Simulation summary

Crystal; Symmetry; System; observed; Theory; E_form [eV atom⁻¹]
V₂₄ZnSr₁₁O₇₂; #6; -; -; r2SCAN; -2.77
GaCd₂AgTe₄; #121; -; -; r²SCAN+rVV10; -0.40
Cd₂MgO₃; #164; -; -; HSE06; -1.57
Fe₄V; #69; -; -; r2SCAN; -0.02
ZrY₄N₅; #87; -; -; r²SCAN+rVV10; -2.04
SiTe; #160; -; -; r²SCAN+rVV10; 0.24
Gd₄N₂S₃; #12; -; -; r2SCAN; -2.16
Pd₃AgS₄; #84; -; -; r²SCAN+rVV10; -0.36
Al₄Zn; #166; -; -; r2SCAN; 0.02
Pt₃Si₂; #63; -; -; r2SCAN; -0.67
AgGe₂Te₃; #164; -; -; r²SCAN+rVV10; -0.04
Mo₁₅BiCa₁₆O₄₈; #1; -; -; r²SCAN+U; -2.60
CdGaSbS; Pmn21; -; -; r²SCAN+rVV10; -0.48
Ta4Mo3Ir; Pmmm; -; -; r2SCAN; -0.36
ZnAg₂SiSe₃S; #8; -; -; HSE06+D3; -0.46
monoclinic GeAs; -; -; -; optB86b-vdW; -0.04
Ag2ZnGeS4; Pmn21; -; Ag2ZnGeS4 (phase not stated): formation enthalpy -449.2 kJ/mol (298 K); r²SCAN+rVV10; -0.46
AlCuPd₂; #225; -; -; r2SCAN; -0.63
Ca7ScF16; Fm-3m; -; -; r2SCAN; -4.15
Cu5Ge2Se7; C2; -; -; r2SCAN; -0.31
CdPr₂Si₂; #127; -; -; r2SCAN; -0.70
In₄GeSb₂Te; #121; -; -; r²SCAN+rVV10; -0.20
beta-LiAsSe₂; -; -; -; r²SCAN+rVV10; -0.64
Zn3N2; Ia-3; no spin; Zn3N2 (Ia-3): formation enthalpy -5.4 kcal/mol (298.15 K); r2SCAN; -0.02
Al₃₁Au; #221; -; -; r2SCAN; -0.01
Pt₂Cr; #139; spin polarization neglected; -; r2SCAN; -0.14
Zr3GaN; Cmcm; -; -; r2SCAN; -1.19
Zn3Al2Te6; C2; -; -; r²SCAN+rVV10; -0.54
AsSe2; C2; -; -; vdW-DF-cx; -0.08
BiGe₃Te₆; #11; -; -; r²SCAN+rVV10; -0.01
Mo₇Ca₈Ba₈PoF₅₆; #1; -; -; r²SCAN+U; -3.60
GaAg₁₂Mg₇; #160; -; -; r2SCAN; -0.15